According to DFT-r2SCAN, Au$_{4}$AgBa$_{8}$ (C2/m, monoclinic) has a Bader volume averaged over Ba sites of 39.7 Å^3, a Bader volume averaged over Ag sites of 58.7 Å^3 and a Bader volume averaged over Au sites of 43.7 Å^3.